{"compound": "Hg2Zn2STe3", "space_group": "Cm", "system": "(010) surface, 4.3 Å film", "method": "r2SCAN+D4", "ionisation energy [eV]": 5.80}
{"compound": "In2Ga2N3As", "space_group": "R3m, No. 160", "system": "(11-20) surface plane, 8.9 Å film", "method": "GGA-PBEsol", "ionisation energy [eV]": 4.71}
{"compound": "Ag2TeS", "space_group": "Cmc21", "system": "(100) surface, 11.1 Å film", "method": "HSE12s", "remark": "doubtful: this k-mesh is coarse for a metal", "ionisation energy [eV]": 5.36}
{"compound": "YO2", "space_group": "C2/m, No. 12", "system": "(010) surface plane, 5.6 Å film", "method": "GGA-PBEsol", "ionisation energy [eV]": 3.77}
{"compound": "Cs4HgP2", "space_group": "R-3m, No. 166", "system": "(11-20) surface plane, 15.3 Å film", "method": "r²SCAN", "ionisation energy [eV]": 2.27}
{"compound": "Ag2PdO2", "space_group": "C2/m, No. 12", "system": "(110) surface plane, 8.5 Å film", "method": "r²SCAN", "ionisation energy [eV]": 5.67}
{"compound": "MgZrN2", "space_group": "I41/amd", "system": "(101) surface, 12.0 Å film", "method": "r2SCAN+SOC", "ionisation energy [eV]": 4.38}
{"compound": "AlSnO3", "space_group": "P-31m", "system": "(10-11) surface, 10.8 Å film", "method": "r²SCAN", "ionisation energy [eV]": 6.90}
{"compound": "SrYSe2F", "space_group": "P4/nmm, No. 129", "system": "(100) surface plane, 8.1 Å film", "method": "HSE", "ionisation energy [eV]": 5.16}
{"compound": "VPtSe3Te", "space_group": "Pm, No. 6", "system": "isolated sheet, 1 layer", "method": "r2SCAN+D3(BJ)+SOC", "remark": "doubtful", "ionisation energy [eV]": 5.27}
{"compound": "CuSbSe", "space_group": "Pmn2_1, No. 31", "system": "(100) surface plane, 3.8 Å film", "method": "GGA-PBEsol", "ionisation energy [eV]": 4.61}
{"compound": "4H-silver(I) iodide", "space_group": "P6_3mc, No. 186", "system": "isolated sheet, 2 layers", "method": "r2SCAN+D3(BJ)", "ionisation energy [eV]": 5.95}
{"compound": "BaH4O2Br2", "space_group": "C2/c", "system": "(001) surface, 11.4 Å film", "method": "GGA-PBEsol", "ionisation energy [eV]": 6.56}
{"compound": "Rb2CdF4", "space_group": "I4/mmm, No. 139", "system": "(001) surface plane, 13.8 Å film", "method": "GGA-PBEsol", "ionisation energy [eV]": 5.78}
{"compound": "perovskite strontium hafnium sulfide", "space_group": "Pnma, No. 62", "system": "(100) surface plane, 10.6 Å film", "method": "r²SCAN", "ionisation energy [eV]": 6.28}
{"compound": "Mg5STe4", "space_group": "I-4m2", "system": "(100) surface, 9.0 Å film", "method": "HSE", "remark": "doubtful: the cells may differ in a second way, such as a distortion that only some of them made, so their differences needn't come from the stated change", "ionisation energy [eV]": 6.27}